Calculated properties

In6N2P3As (P3m1), C substituting for N (site 2 of 2), 1 in 8; r²SCAN+rVV10 (remark: doubtful: the moment doesn't fit the electron count, so bands are partly filled on this k-mesh); calculated gap between filled and empty levels: 0.000 eV
Ti₂Pd₃ (C2/m, #12), cadmium atom occupying a titanium lattice site (Cd_Ti), 1 out of 12; hybrid DFT (HSE06) (remark: doubtful: it includes the strain energy of another functional's geometry); substitution energy: 0.32 eV